| Compound | Space group | Functional | Result |
|---|---|---|---|
| ZnAuHf$_2$ | No. 123 | DFT-r2SCAN | plasma energy 5.46 eV; rms Fermi velocity ⟨v_F²⟩^(1/2) 5.95 ×10⁵ m/s; resistivity–mean free path product (ρλ) 10.2 ×10⁻¹⁶ Ω m²; ω$_p$,min 5.02 eV; plasma frequency along the direction where it is highest 5.67 eV; ρλ along the most favorable axis 9.13 ×10⁻¹⁶ Ω m² |
| In$_5$AgSr | No. 123 | DFT-r2SCAN | plasma energy 6.09 eV; rms Fermi velocity ⟨v_F²⟩^(1/2) 9.39 ×10⁵ m/s; resistivity–mean free path product (ρλ) 13.2 ×10⁻¹⁶ Ω m²; ω$_p$,min 5.22 eV; plasma frequency along the direction where it is highest 6.49 eV; ρλ along the most favorable axis 12.0 ×10⁻¹⁶ Ω m² |
| Ga$_5$Ca$_2$Ge | No. 63 | DFT-r2SCAN | plasma energy 3.00 eV; rms Fermi velocity ⟨v_F²⟩^(1/2) 5.10 ×10⁵ m/s; resistivity–mean free path product (ρλ) 30.1 ×10⁻¹⁶ Ω m²; ω$_p$,min 2.63 eV; plasma frequency along the direction where it is highest 3.44 eV; ρλ along the most favorable axis 24.4 ×10⁻¹⁶ Ω m² |
| gupeiite (Fe$_3$Si) | - | DFT-r2SCAN | plasma energy 6.29 eV; rms Fermi velocity ⟨v_F²⟩^(1/2) 4.94 ×10⁵ m/s; resistivity–mean free path product (ρλ) 7.01 ×10⁻¹⁶ Ω m²; transport spin polarisation 53 % |
| Zn$_2$Mg$_3$Y$_2$ | No. 12 | DFT-r2SCAN | plasma energy 3.93 eV; rms Fermi velocity ⟨v_F²⟩^(1/2) 4.28 ×10⁵ m/s; resistivity–mean free path product (ρλ) 14.9 ×10⁻¹⁶ Ω m²; ω$_p$,min 3.30 eV; plasma frequency along the direction where it is highest 4.69 eV; ρλ along the most favorable axis 10.9 ×10⁻¹⁶ Ω m² |
| HfPu$_2$Rb$_3$Te$_6$ | No. 12 | r2SCAN+rVV10 | plasma energy 0.54 eV; rms Fermi velocity ⟨v_F²⟩^(1/2) 0.71 ×10⁵ m/s; resistivity–mean free path product (ρλ) 149 ×10⁻¹⁶ Ω m²; ω$_p$,min 0.17 eV; plasma frequency along the direction where it is highest 0.83 eV; ρλ along the most favorable axis 66.2 ×10⁻¹⁶ Ω m² |
| Ga$_6$InMg$_{12}$ | No. 148 | DFT-r2SCAN | plasma energy 5.21 eV; rms Fermi velocity ⟨v_F²⟩^(1/2) 7.97 ×10⁵ m/s; resistivity–mean free path product (ρλ) 15.3 ×10⁻¹⁶ Ω m²; ω$_p$,min 5.15 eV; plasma frequency along the direction where it is highest 5.33 eV; ρλ along the most favorable axis 14.5 ×10⁻¹⁶ Ω m² |
| Pd5Zn2Sb | Fmm2 | DFT-r2SCAN | plasma energy 3.88 eV; rms Fermi velocity ⟨v_F²⟩^(1/2) 5.14 ×10⁵ m/s; resistivity–mean free path product (ρλ) 18.4 ×10⁻¹⁶ Ω m²; ω$_p$,min 3.25 eV; plasma frequency along the direction where it is highest 4.44 eV; ρλ along the most favorable axis 15.2 ×10⁻¹⁶ Ω m² |
| PtRhW$_2$ | No. 25 | DFT-r2SCAN | plasma energy 5.70 eV; rms Fermi velocity ⟨v_F²⟩^(1/2) 6.34 ×10⁵ m/s; resistivity–mean free path product (ρλ) 9.77 ×10⁻¹⁶ Ω m²; ω$_p$,min 4.34 eV; plasma frequency along the direction where it is highest 6.86 eV; ρλ along the most favorable axis 7.24 ×10⁻¹⁶ Ω m² |
| RhTe$_2$ | No. 12 | DFT-r2SCAN | plasma energy 2.26 eV; rms Fermi velocity ⟨v_F²⟩^(1/2) 4.75 ×10⁵ m/s; resistivity–mean free path product (ρλ) 50.0 ×10⁻¹⁶ Ω m²; ω$_p$,min 1.11 eV; plasma frequency along the direction where it is highest 2.84 eV; ρλ along the most favorable axis 34.2 ×10⁻¹⁶ Ω m² |
| SnNi$_2$Tb$_2$ | No. 71 | DFT-r2SCAN | plasma energy 3.52 eV; rms Fermi velocity ⟨v_F²⟩^(1/2) 3.86 ×10⁵ m/s; resistivity–mean free path product (ρλ) 16.6 ×10⁻¹⁶ Ω m²; ω$_p$,min 2.93 eV; plasma frequency along the direction where it is highest 3.85 eV; ρλ along the most favorable axis 14.7 ×10⁻¹⁶ Ω m² |
| SrAgGe | P-6m2 | DFT-r2SCAN | plasma energy 4.41 eV; rms Fermi velocity ⟨v_F²⟩^(1/2) 7.08 ×10⁵ m/s; resistivity–mean free path product (ρλ) 19.3 ×10⁻¹⁶ Ω m²; ω$_p$,min 3.66 eV; plasma frequency along the direction where it is highest 5.61 eV; ρλ along the most favorable axis 12.1 ×10⁻¹⁶ Ω m² |
| Pd$_8$TiSb$_2$ | No. 12 | DFT-r2SCAN | plasma energy 3.22 eV; rms Fermi velocity ⟨v_F²⟩^(1/2) 4.34 ×10⁵ m/s; resistivity–mean free path product (ρλ) 22.4 ×10⁻¹⁶ Ω m²; ω$_p$,min 2.51 eV; plasma frequency along the direction where it is highest 3.54 eV; ρλ along the most favorable axis 18.3 ×10⁻¹⁶ Ω m² |
| Sc2Cr2C3 | C2/m | DFT-r2SCAN | plasma energy 2.03 eV; rms Fermi velocity ⟨v_F²⟩^(1/2) 2.17 ×10⁵ m/s; resistivity–mean free path product (ρλ) 30.1 ×10⁻¹⁶ Ω m²; ω$_p$,min 1.45 eV; plasma frequency along the direction where it is highest 2.55 eV; ρλ along the most favorable axis 19.2 ×10⁻¹⁶ Ω m² |
| In$_9$Au$_2$Ba$_3$ | No. 71 | DFT-r2SCAN | plasma energy 3.45 eV; rms Fermi velocity ⟨v_F²⟩^(1/2) 5.81 ×10⁵ m/s; resistivity–mean free path product (ρλ) 25.4 ×10⁻¹⁶ Ω m²; ω$_p$,min 3.30 eV; plasma frequency along the direction where it is highest 3.68 eV; ρλ along the most favorable axis 21.6 ×10⁻¹⁶ Ω m² |
| MgScY$_2$C | No. 123 | DFT-r2SCAN | plasma energy 2.15 eV; rms Fermi velocity ⟨v_F²⟩^(1/2) 2.18 ×10⁵ m/s; resistivity–mean free path product (ρλ) 27.3 ×10⁻¹⁶ Ω m²; ω$_p$,min 1.83 eV; plasma frequency along the direction where it is highest 2.68 eV; ρλ along the most favorable axis 21.0 ×10⁻¹⁶ Ω m² |